Relaxed structures from a DFT study of Ti on W's site in WS2 (P63/mmc); 2H polytype, at the measured lattice

They can include metastable forms, forms that only their symmetry keeps from distorting, and reference structures, such as a clean host or a free molecule. Many lattices were held, and may come from another functional. Learned potentials proposed many of the starting structures, and made any amorphous part.

A supercell with the defect (80 S, 1 Ti and 39 W atoms), relaxed in r2SCAN:
120
Lattice="6.306 -10.9223 0 3.153 0 12.323 -11.0355 -8.1917 0" pbc="T T T"
S -3.155 -18.204 1.513
S -4.732 -15.472 1.515
S -1.58 -15.473 1.515
S -6.309 -12.74 1.515
S -3.157 -12.741 1.516
S -0.004 -12.742 1.514
S 3.152 -12.742 1.512
S -7.886 -10.01 1.513
S -4.733 -10.011 1.516
S -1.58 -10.012 1.515
S 1.575 -10.011 1.514
S 4.727 -10.012 1.512
S -6.31 -7.281 1.515
S -3.156 -7.281 1.515
S -0.002 -7.28 1.514
S 3.151 -7.28 1.514
S -4.732 -4.55 1.514
S -1.577 -4.55 1.513
S 1.573 -4.549 1.513
S -0.002 -1.82 1.513
W -4.731 -17.294 3.079
W -1.579 -17.294 3.081
W -6.308 -14.562 3.081
W -3.155 -14.563 3.081
W -0.003 -14.564 3.08
W -7.885 -11.831 3.08
W -4.733 -11.832 3.083
W -1.579 -11.833 3.082
W 1.575 -11.833 3.079
W 4.728 -11.833 3.079
W -9.461 -9.102 3.08
W -6.309 -9.102 3.082
W -3.156 -9.103 3.082
W -0.002 -9.102 3.08
W 3.152 -9.102 3.08
W -4.732 -6.372 3.08
W -1.578 -6.371 3.081
W 1.575 -6.37 3.08
W -3.154 -3.641 3.079
W -0.001 -3.64 3.08
S -3.155 -18.205 4.648
S -4.732 -15.474 4.646
S -1.579 -15.475 4.647
S -6.311 -12.742 4.648
S -3.156 -12.743 4.648
S -0.002 -12.744 4.646
S 3.151 -12.743 4.645
S -7.885 -10.012 4.648
S -4.733 -10.011 4.65
S -1.579 -10.013 4.647
S 1.574 -10.013 4.645
S 4.729 -10.013 4.646
S -6.309 -7.283 4.649
S -3.156 -7.282 4.647
S -0.002 -7.282 4.645
S 3.151 -7.281 4.646
S -4.732 -4.551 4.645
S -1.578 -4.55 4.646
S 1.576 -4.55 4.647
S -0.001 -1.819 4.647
S -1.568 -17.304 7.686
S -3.149 -14.568 7.68
S 0.005 -14.567 7.679
S 3.165 -14.56 7.677
S -4.731 -11.83 7.684
S -1.576 -11.838 7.678
S 1.572 -11.838 7.675
S 4.716 -11.83 7.676
S -6.279 -9.091 7.7
S -3.126 -9.095 7.679
S 0.008 -9.111 7.673
S 3.149 -9.113 7.671
S 6.297 -9.101 7.677
S -4.703 -6.358 7.679
S -1.559 -6.367 7.676
S 1.579 -6.393 7.675
S 4.733 -6.392 7.675
S 3.159 -3.662 7.696
S 0.015 -3.637 7.682
S 1.566 -0.903 7.698
W -1.572 -15.484 9.243
W 1.59 -15.464 9.243
W -3.158 -12.743 9.242
W 0.001 -12.747 9.242
W 3.148 -12.742 9.242
W -4.699 -9.999 9.243
W -1.561 -10.017 9.242
W 1.577 -10.019 9.241
W 4.722 -10.014 9.241
W 7.867 -10.005 9.243
W -6.273 -7.269 9.244
W -3.13 -7.274 9.243
W 0.007 -7.293 9.241
W 3.154 -7.299 9.24
W 6.307 -7.288 9.241
W 1.584 -4.579 9.239
W 4.732 -4.579 9.24
W -1.557 -4.545 9.242
W -0.016 -1.81 9.241
Ti 3.159 -1.822 9.242
S -1.569 -17.304 10.8
S -3.15 -14.568 10.804
S 0.005 -14.567 10.807
S 3.167 -14.56 10.807
S -4.732 -11.832 10.799
S -1.576 -11.839 10.806
S 1.573 -11.838 10.809
S 4.717 -11.83 10.806
S -6.28 -9.093 10.785
S -3.125 -9.096 10.806
S 0.009 -9.11 10.809
S 3.15 -9.112 10.81
S 6.297 -9.101 10.806
S -4.702 -6.358 10.807
S -1.557 -6.367 10.808
S 1.581 -6.393 10.805
S 4.732 -6.392 10.805
S 3.159 -3.665 10.784
S 0.018 -3.638 10.8
S 1.566 -0.905 10.786
